DFT results

| Formula | Space group | Theory | Enthalpy of formation [eV per atom] |
|---|---|---|---|
| rhombohedral BaMg2Zn | R3m, rhombohedral | DFT-r2SCAN | -0.1 |
| Sc3Pd2Au | P4/mmm | DFT-r2SCAN | -0.9 |
| tetragonal BiIn2Sb | P-4m2, tetragonal | PET-MAD-S 1.6+D3(BJ) (machine-learned potential) | -0.1 |
| MgCdZnSe3 | R3m | DFT-r2SCAN | -1.0 |
| orthorhombic CaO6SrZr2 | Imm2, orthorhombic | DFT-PBEsol | -3.4 |
| rhombohedral Br6InRb2Sc | R-3, rhombohedral | PET-OMAD-S (machine-learned potential) | -1.6 |
| monoclinic HgI4SnTl2 | C2/m, monoclinic | DFT-PBEsol | -0.6 |
| rhombohedral AgGaSrZn | R3m, rhombohedral | MACE-MPA-0 (machine-learned potential) | -0.3 |
| hexagonal Ir3Mo | P63/mmc, hexagonal | DFT-PBEsol | -0.3 |
| cubic Rh3Sn | Pm-3m, cubic | DFT-PBEsol | -0.2 |
| rhombohedral Cd4S3Te2Zn | R3m, rhombohedral | DFT (LDA) | -0.5 |
| monoclinic BaBr2CdO2Pb | Cm, monoclinic | SevenNet-l3i5 (machine-learned potential) | -1.6 |